DFT results

Calculations on an O atom (bonded to 1 Ga and 3 Zn; 2.51 Å from the defect) at interstitial H (charge -1; as H on metal; nearest metals Zn at 1.6 Å, Zn at 1.9 Å, In at 2.5 Å, Zn at 2.7 Å and In at 2.8 Å) in a-InGaZnO4 cooled at a rate of 3 × 10¹² K/s with r2SCAN (remark: not checked against measurements; a learned potential made the glass; usually not the lowest form at this charge; includes a lasting rearrangement of the glass; without the cell's charged background, about 0.2 eV higher per unit of positive charge; with the core hole its sign may differ) yield an initial-state O 1s core-level binding energy shift relative to the O average in the defect-free film of -0.02 eV and a change in the atom's initial-state O 1s binding energy on introducing the defect of -0.14 eV.

With G0W0@r2SCAN + r2SCAN relaxation energies, we obtain for the point defect W_{Al} in wurtzite aluminium nitride (remark: spin-orbit coupling matters here, and is left out; less sure for a partly filled d or f shell; an unsure finite-size correction; the host's gap may be too narrow; not converged with the cell's size; not checked against measurements) a triple donor level (+3/+2) above Ev of 1.93 eV.

Calculations on the reaction Ru(Cp)* + O* → Ru* + cyclo[CH(O)CHCHCHCH]* on Ru(0001) with rev-vdW-DF2 (remark: this method missed its lab check; the saddle is only one stage's, and another may be higher; DFT didn't follow the whole path) yield an activation barrier with respect to the separately adsorbed reactants of 2.38 eV.

With transition-state theory on r2SCAN+rVV10, we obtain for acetic acid adsorbed on bare Mo(110) (1.12 nm² cell) (remark: the adsorbed molecule has a nearly broken bond) an Arrhenius desorption activation energy of the intact molecule at 250 °C of 1.91 eV, a log10 of the prefactor of molecular desorption in s⁻¹ at 250 °C of 18.7, a log10 of the rate coefficient for molecular desorption in s⁻¹ at 150 °C of -4.0, a log10 of the rate coefficient for molecular desorption in s⁻¹ at 250 °C of 0.3, a log10 of the rate coefficient for molecular desorption in s⁻¹ at 350 °C of 3.3 and a log10 of the rate coefficient for molecular desorption in s⁻¹ at 450 °C of 5.4.

Calculations on a Cl atom (in ClF; bonded to F, and to O of the surface) of reacted ClF3 (split into ClF (on O) and 2 × F (on Hf)) on clean (-111) face of HfO2 in the monoclinic phase (areal coverage of 0.76 per square nanometer) with r2SCAN+rVV10 (remark: other products may be lower) yield a d_Cl-F of 1.67 Å, an interatomic distance of the Cl-O bond (adsorbate to substrate) of 1.51 Å and a z − z(top heavy atom of the adsorbate-free surface) of 2.0 Å.

Calculations on an O atom (bonded to 3 In and 1 Ga; 3.23 Å from the defect) at an O vacancy (charge +2; the missing O was bonded to 1 In and 2 Ga; nearest metals In at 2.1 Å, Ga at 2.2 Å, Ga at 2.3 Å, Ga at 2.7 Å and Ga at 3.2 Å) in amorphous indium gallium oxide with an atomic In:Ga ratio of 1:1 with r2SCAN (remark: such values missed their lab check; a learned potential made the glass; includes a lasting rearrangement of the glass; the sign means little, as η is near 1) yield an oxygen-17 quadrupolar coupling C_Q of 2.07 MHz and an asymmetry ηQ of the quadrupole coupling tensor of 0.98.

Calculations on vacant O site in amorphous In–Ga–Zn oxide (In:Ga:Zn = 3:1:2) (168-atom model no. 3, EF = E_CBM, chemical potential from ½O2) with HISS (remark: a learned potential made the glass; not checked against measurements; the highest saddle's energy is only estimated; corrected for the glass's own relaxation) yield a combined formation (lowest) and long-range migration energy, E_f + Eb, in the +2 charge state of 4.43 eV.

With PBEsol on HSE06 geometries, we obtain for the point defect Cu_{Zr} in monoclinic zirconium(IV) oxide (P21/c, no. 14) (charge +2, spin 3/2, about C1 symmetry, nucleus: O with 3 Zr at 2.09 to 2.16 Å, 3.93 Å from the atom with the most spin) (remark: a lower, rearranged state exists; the ground state is unsure) a ¹⁷O hyperfine coupling (Axx + Ayy + Azz)/3 of -1.39 MHz, an A_dip(¹⁷O) (A∥ = A_iso + 2A_dip) of -4.54 MHz and an integrated spin magnetization in the atom's Voronoi volume of 0.094 electrons.